[r2SCAN+rVV10] P63/mmc Er(10-10) on R-3m CdCl2(0001), fit 2 (remark: this method failed a lab check: work of separation): interfacial work of separation = 1.88 J m-2
[r2SCAN+rVV10 with HSE06 band edges] Fm-3m LiF (100)/R-3m KTbS2 (10-14) heterojunction (remark: 4f levels left out): Ev(LiF) - Ev(KTbS2) = -4.73 eV, Ec(LiF) - Ec(KTbS2) = 3.98 eV